Calculated properties

According to ωB97M-V//PBE0-D3(BJ), the gas-phase reaction Pt(acac)2 → Pt(CH3C(O)CHCO)(acac) + CH3 (acac: acetylacetonate) (remark: not checked against measurements) has a ΔH_rxn at 298 K of 337.2 kJ/mol. According to rev-vdW-DF2, Br-precovered Mo(110) (6.2 Br per nm²) with adsorbed H2O (1.12 nm² cell) has a net adsorbate charge (Bader partitioning of the electron density) of 0.00 e, an adsorption-induced work function change of -0.18 eV and a wavenumber of the stiffest harmonic adsorbate mode of 3590 cm-1. At the RPBE//rev-vdW-DF2 level, the elementary step CN* -> C* + N* on the Ir(111) surface shows an intrinsic activation energy of the surface step, from the adsorbed reactant of 1.68 eV. According to CCSD(T)//PBE0-D3(BJ), the gas-phase reaction AlCl2(Me-amd) → AlCl2 + Me-amd (Me-amd: N,N'-dimethylacetamidinato) (remark: not checked against measurements; the program warned about an electronic state) has a bond dissociation energy at 298 K (as an enthalpy) of 536.2 kJ/mol. At the optB88-vdW//rev-vdW-DF2 level, the reaction TiF4* + Si* → TiF3* + SiF* on Si-terminated C49-TiSi2(021) (axes a < c < b) (remark: this method puts whole depositions too far uphill; the surface itself rearranges) shows a reaction energy with each species adsorbed separately of -1.07 eV. At the RPBE//rev-vdW-DF2 level, the dissociation of adsorbed RuH2(PF3) into adsorbed RuH(PF3) and H on Ru(0001) (remark: this method puts whole depositions too far uphill; a bond is so stretched that an adsorbate may be little more than its pieces; a ligand is bound by another atom than usual) shows a reaction energy with each species adsorbed separately of -0.31 eV. According to PBEsol on HSE06 geometries, Cu_Al in α-alumina (space group R-3c) (charge -1, spin 1/2, about C1 symmetry, nucleus: O with 3 Al at 1.80 to 1.91 Å and 1 Cu at 2.16 Å, 2.16 Å from the atom with the most spin) has an isotropic ¹⁷O hyperfine constant A_iso of -8.21 MHz, a uniaxial hyperfine constant b of the oxygen-17 nucleus (A∥ = a + 2b) of -6.05 MHz, an eQV_zz/h at the ¹⁷O nucleus of 2.13 MHz and a site spin magnetisation (Voronoi-cell integration) of 0.032 electrons. At the B2GP-PLYP-D3(BJ)//ωB97X-D3(BJ) level, the gas-phase EI fragmentation pathway InH2(NiPr2) + e⁻ → [InH2]⁺ + NiPr2 + 2e⁻ (remark: not checked against measurements) shows a 0 K thermochemical threshold energy of 9.42 eV. According to PBE0-D3(BJ)//ωB97X-D3(BJ), the gas-phase dissociative electron attachment e⁻ + Zr(vinyl)(OMe)3 → Zr(vinyl)(OMe)2 + OCH3⁻ (remark: not checked against measurements) has a 0 K thermochemical threshold energy of 3.35 eV. At the DFT (PBEsol) level, adsorbed In cluster of size n = 5 on W(110) (lowest form found, unreacted with the surface) (remark: the same calculation in r2SCAN+rVV10 missed its lab check) shows an energy gain per atom on clustering of isolated adatoms (positive if clustering is favourable) of 0.25 eV, an adatom detachment energy (one atom, final state an isolated adatom) of 0.32 eV, an energy released per atom on forming the adsorbed cluster from free gas-phase atoms (positive if exothermic) of 3.56 eV and an energy required to break up into separate 3- and 2-atom clusters on the surface of 0.47 eV. At the ωB97M-V//r2SCAN+rVV10 level, SiI4 adsorbed on Si(100)-(2×1), with one H on each dimer atom (coverage 0.85 per nm², intact) (remark: not checked against measurements) shows an adsorption energy (negative if bound) of -0.60 eV. According to r2SCAN meta-GGA, the Σ19 (116)[1-10] symmetric tilt grain boundary in CsCl-type RhAl has a d_min(Al-Al) of 2.64 Å, a closest Al-Rh approach of 2.42 Å and a d_min(Rh-Rh) of 2.72 Å. According to r2SCAN+rVV10, a gain peak (mostly the symmetric Si-H stretch of SiH2 bonded to Ge and Si) in the infrared difference spectrum (after less before, reacting groups only, field normal to the surface, 20 cm-1 line width) of the step Si2H6(g) → Si2H5* + H* (at neighbouring atoms of two dimers in one row (bare Ge and bare Ge)) on clean Ge(001)-(2×1) surface (2.6 nm² cell) (remark: the product may have lower forms) has a harmonic vibrational frequency of 2184 cm-1. At the harmonic transition-state theory on r2SCAN+rVV10//rev-vdW-DF2 level, the elementary step CH3C* → CH3* + C* on CoAl(110) with mixed Al/Co termination (remark: the same calculation in rev-vdW-DF2 missed its lab check on barriers; the slab's lower magnetic state isn't used) shows a log10 of the forward rate constant in s⁻¹ at 200 °C of -4.0, a log10 of the forward rate constant in s⁻¹ at 300 °C of -1.0 and a log10 of the forward rate constant in s⁻¹ at 400 °C of 1.1. According to HSE06 on r2SCAN geometries, a Ga atom (bonded to 5 O; 3.13 Å from the defect) at interstitial H (charge -1; as H on metal; nearest metals Ga at 1.5 Å, Ga at 2.8 Å, Ga at 3.1 Å, Ga at 3.3 Å and In at 3.4 Å) in amorphous In-Ga oxide (In:Ga = 1:5) (remark: such values missed their lab check; a learned potential made the glass; usually not the lowest form at this charge) has a C_Q(⁷¹Ga) of 13.7 MHz. According to r2SCAN-D4/SMD//B3LYP-D4, the aqueous cleavage of the Sn-O bond of Sn(OH)3-OSn(OH)3 (a cluster model of SnO2) by HF2⁻ (3 further explicit waters, etchant at 1 mol/L, a path on which the metal first binds the new group) (remark: this method missed its lab check; includes the metal's uptake of water; the metal may hold too few waters; forms with a further bridge, which can be much lower, were left out) has a G_rel of the reactant complex (RC) at 25 °C, with the infinitely separated reactants set to zero of -63.5 kJ/mol, a Gibbs free energy of the first transition state (Sn-F bond formation and H transfer) relative to the separated reactants at 25 °C of -53.1 kJ/mol, a Gibbs free energy of the first intermediate (bond intact, new non-water ligand on the metal) relative to the separated reactants at 25 °C of -103.6 kJ/mol, a ΔG(TS2, Sn–F formation + H transfer) vs. separated reactants at 25 °C of -67.4 kJ/mol, a G(INT2) − G(separated reactants) at 25 °C (bond intact, new non-aqua ligand on the metal) of -134.4 kJ/mol and a free energy of the third transition state (Sn-O bond breaking) with respect to the isolated reactants at 25 °C of -89.2 kJ/mol. According to a collision-limit estimate on r2SCAN-D4//PBE0-D3(BJ), the gas-phase reaction WO2Br2 → WOBr2 + O (remark: not checked against measurements; a ground state's spin is unsure) has an upper limit of log10 k∞ (k∞ in s⁻¹) at 200 °C of -58.9, an upper limit of log10 k∞ (k∞ in s⁻¹) at 300 °C of -45.5 and an upper limit of log10 k∞ (k∞ in s⁻¹) at 400 °C of -36.0. At the r2SCAN+rVV10 level, perovskite (SrTiO3)_4 containing 1 Sr-site La and 1 Ti-site Al (lowest arrangement found, (111) film at 0% biaxial strain, space group P1) (remark: not checked against measurements; for one orientation of the dopants) shows an average bond length at the Sr sites of 2.712 Å, a minimum Sr bond distance d_min of 2.595 Å, a Sr-site ECoN of 11.3, a maximum strontium offset with respect to its site in the ideal structure of 0.08 Å, an average bond length at the La sites of 2.668 Å and a minimum La bond distance d_min of 2.549 Å. At the r2SCAN+rVV10 level, Al(NMe2)3 adsorbed on bare RuAl(110) (coverage 1.00 per nm², intact) shows a shortest bond length between adsorbate Al and surface Al of 2.73 Å, a shortest interfacial Al-Ru bond, adsorbate Al to substrate Ru of 2.64 Å, a shortest interfacial N-Ru bond, adsorbate N to substrate Ru of 2.27 Å, a shortest interfacial H-Ru bond, adsorbate H to substrate Ru of 2.00 Å, a largest Δr(Al–N) upon adsorption of 0.140 Å and a largest Δr(C–H) upon adsorption of 0.058 Å. According to LAK on r2SCAN geometries, an O atom (bonded to 2 In and 1 Zn at 1.95 to 2.07 Å) in amorphous indium gallium zinc oxide with an atomic ratio of In:Ga:Zn = 3:1:1 (defect-free, quenched sample 4) (remark: such values missed their lab check; a learned potential made the glass) has a C_Q(¹⁷O) of 4.22 MHz. At the r2SCAN meta-GGA level, the Σ9 (221)[1-10] symmetric tilt grain boundary in bcc Nb shows a d_min(Nb-Nb) of 2.50 Å. At the r2SCAN meta-GGA level, the antiphase boundary on (110) in SiC (space group F-43m) (after sliding sideways from the ideal structure, with 10×10²⁰ free electrons per cm³) (remark: not checked against measurements) shows a fault energy per unit area of 2275 mJ/m². At the HSE06 hybrid DFT level, Co_Hf in monoclinic hafnium oxide (space group P2_1/c) (charge -1, spin 2, about C1 symmetry, nucleus: Co with 5 O at 1.92 to 2.26 Å, part of the defect and with the most spin) (remark: not checked against measurements; the sign means little, as η is near 1) shows a ⁵⁹Co nuclear quadrupole coupling constant of 184 MHz and an asymmetry parameter of the electric-field-gradient (EFG) tensor of 0.97. At the LDA on PBEsol geometries level, randomly distributed Si_Ni substitutional defects in orthorhombic nickel monosilicide (space group Pnma) (6.2 per 100 lattice sites, or 12% of the Ni sites) (remark: a cell changed shape, which a film might not allow) shows a density of states at the Fermi level of 0.34 states/(eV atom). At the B2GP-PLYP-D3(BJ)//ωB97X-D3(BJ) level, the gas-phase ion-pair formation e⁻ + Nb(NtBu)(NEt2) → Nb(NEt2)⁺ (rearranged) + NtBu⁻ + e⁻ (remark: not checked against measurements; a ground state's spin is unsure) shows a 0 K thermochemical threshold energy of 10.83 eV. At the DFT-LDA level, anatase TiO2 with 6 Ge for Ti in 8 formula units (one quasi-random cell, stress-free, space group C2/m, the ideal anatase cell's axes a ≤ b) (remark: not checked against measurements) shows a cell length a of 3.686 Å, a unit cell parameter b of 3.699 Å, a lattice constant c of 9.225 Å, a volume per f.u. of 31.44 Å3 and a max. cell-angle deviation from 90° of 0.1 degrees. At the RPBE//rev-vdW-DF2 level, the reaction H2* + Cl* → HCl* + H* on Al-terminated θ-CuAl2(001) precovered with 9.6 Cl per nm² (1.46 nm² cell) (remark: the surface itself rearranges; the layer has a lower arrangement that the search missed; the barrier may be too high, as the path starts above the reactants' lowest state; may include a further rebuilding of the surface) shows an Ea of the reverse step, with the products adsorbed apart as the reference of 1.22 eV. According to r2SCAN meta-GGA, an In atom (bonded to 6 O; 3.62 Å from the defect) at an O vacancy holding one H (charge +1; as H on metal; the missing O was bonded to 4 In; nearest metals In at 2.1 Å, In at 2.2 Å, In at 2.6 Å, In at 3.0 Å and In at 3.5 Å) in amorphous InZnO_x (In/Zn = 2/1) (remark: not checked against measurements; a learned potential made the glass; without the cell's charged background, about 0.2 eV higher per unit of positive charge; with the core hole its sign may differ) has an initial-state contribution to the In 1s binding energy shift from the average over In atoms in the defect-free film of 0.14 eV and an In 1s BE shift (initial state only, same atom, defective minus pristine) of 0.10 eV. According to transition-state theory on PBE0-D3(BJ), the gas-phase reaction Sn(NEtMe)4 → SnH(NEtMe)3 + MeN=CHMe (remark: not checked against measurements) has a log10 of the high-pressure-limit rate constant in s⁻¹ at 200 °C of -10.4, a log10 of the high-pressure-limit rate constant in s⁻¹ at 300 °C of -6.3 and a log10 of the high-pressure-limit rate constant in s⁻¹ at 400 °C of -3.4. According to r2SCAN+rVV10, one Cu atom on defective free-standing monolayer 1H-MoS2 (a single V_S in the upper face) under 4% biaxial tension (where it lands from above, in a periodic sheet of 80 atoms) has a highest occupied eigenvalue aligned to the electrostatic vacuum potential on the atom's side of -5.54 eV and an E_LUMO vs. vacuum level on the side with the atom of -5.19 eV. At the RPBE//rev-vdW-DF2 level, the reaction Al(CH3CH(CH3)O)(N(CH3)2)2* → Al(CH3CH(CH3)O)(N(CH3)2)* + N(CH3)2* on Al-terminated Al3Ti(110) (remark: this method puts whole depositions too far uphill) shows a reaction energy with each species adsorbed separately of -0.35 eV. At the DFT (PBEsol) level, V-doped polar orthorhombic (Pca2_1) Hf0.5Zr0.5O2 with V on 12.5% of the cation sites and compensating vacancies on 3.12% of the cation sites (stress-free, one quasi-random Zr14Hf13V4O64 cell) (remark: not checked against measurements) shows a ⟨ε∞⟩ of 5.64.